Calculated properties

WTiMo2S8 (P3m1, No. 156), Cr substitutional on Mo (site 1 of 2), 1/6 substitution / r2SCAN+D3(BJ) / unit-cell parameter a: 3.194 Å / c lattice constant: 24.49 Å / ⟨dNN⟩ (dopant site, 6-fold coordination): 2.326 Å / relative change in mean atomic volume: -0.763 %
Al2NP (Pmc21), O substituting for N, 1 in 16 / r2SCAN / unit-cell parameter a: 3.494 Å / b: 6.034 Å / c lattice constant: 5.611 Å / ⟨dNN⟩ (dopant site, 4-fold coordination): 2.030 Å / relative change in mean atomic volume: 0.283 %